1. monoclinic Ti3TaAl8 (Cm, No. 8): PBEsol DOS within ~0.4 eV of EF 0.445 states/eV per atom
2. monoclinic SnSi2 (C2/m, No. 12), As_Sn (next to 1 Si and 3 Sn), 8.33% As doping: PBE DOS within ~0.4 eV of EF 0.164 states/eV per atom
3. Nb2GaC MAX phase: PBEsol DOS within ~0.4 eV of EF 0.395 states/eV per atom
4. hexagonal TiAs (P63/mmc, No. 194), Hf_Ti, 1/16 substitution: PBE DOS within ~0.4 eV of EF 0.542 states/eV per atom
5. C15 HfZn2 (Fd-3m, No. 227), Sc_Hf, 1/8 substitution: vdW-DF-cx DOS within ~0.4 eV of EF 0.885 states/eV per atom
6. monoclinic ordered Hf0.375Ti0.625Si (Pm, No. 6): PBEsol DOS within ~0.4 eV of EF 0.365 states/eV per atom
7. A15 Nb3Al (Pm-3n, No. 223), Hf_Nb, 1/24 substitution: LAK DOS within ~0.4 eV of EF 1.114 states/eV per atom
8. HfNbS4, sheet: PBE (remark: doubtful) DOS within ~0.4 eV of EF 0.556 states/eV per atom
9. Y-123 (YBa2Cu3O7), In_Cu (5-fold site), 8.33% In doping: r²SCAN DOS within ~0.4 eV of EF 0.189 states/eV per atom
10. trigonal Si2CGe (P3m1, No. 156), neutral V_Ge, 36-atom simulation cell: PBEsol+D3(BJ) DOS within ~0.4 eV of EF 0.157 states/eV per atom
11. BaReO3 (P63/mmc): PBE DOS within ~0.4 eV of EF 0.480 states/eV per atom
12. tetragonal V4Zn5 (I4/mmm, No. 139): WC (remark: doubtful: the average over energy may be far from the value at the Fermi level itself, and can even change the other way) DOS within ~0.4 eV of EF 0.630 states/eV per atom
13. Ti2CS MAX phase, Hf_Ti, 1/16 substitution: PBEsol DOS within ~0.4 eV of EF 0.290 states/eV per atom
14. Pt, Ag_Pt, 1/27 substitution: PBEsol DOS within ~0.4 eV of EF 1.444 states/eV per atom
15. orthorhombic CoCuGaAs (Pmn21, No. 31), Si_Ga, 1/8 substitution: PBE DOS within ~0.4 eV of EF 0.451 states/eV per atom
16. rhombohedral Ga4C (R-3m, No. 166), neutral V_C (4-fold site), 30-atom simulation cell: PBEsol DOS within ~0.4 eV of EF 0.268 states/eV per atom
17. rhombohedral Ge2SiC (R3m, No. 160), Al_Si, 1/7 substitution: LDA DOS within ~0.4 eV of EF 0.186 states/eV per atom
18. Sc6FeSb2 (P-62m): PBEsol DOS within ~0.4 eV of EF 0.971 states/eV per atom
19. RuNiSi4 (P4/mmm), Au substituting for Ru, 1 in 4: PBE DOS within ~0.4 eV of EF 0.260 states/eV per atom
20. ZrWN2 (P-6m2), neutral Zr interstitial, 32-atom cell: PBEsol DOS within ~0.4 eV of EF 0.400 states/eV per atom
21. monoclinic ordered Si2.5Ge0.5C2 (Cm, No. 8), neutral V_C (site 1 of 2), 30-atom simulation cell: r²SCAN DOS within ~0.4 eV of EF 0.099 states/eV per atom
22. TaNbC (P2/m), Cl substituting for C (next to 2 Nb and 4 Ta), under +1% of biaxial strain in the (001) plane ({10-10} on the underlying hexagonal axes), 12.5% Cl: PBEsol DOS within ~0.4 eV of EF 0.424 states/eV per atom
23. tetragonal Sr2TiRuO6 (P4/mmm, No. 123): SCAN DOS within ~0.4 eV of EF 0.373 states/eV per atom
24. TaW3Se8 (Pmm2), Bi substituting for Se (site 2 of 4), 6.25% Bi: PBEsol DOS within ~0.4 eV of EF 0.250 states/eV per atom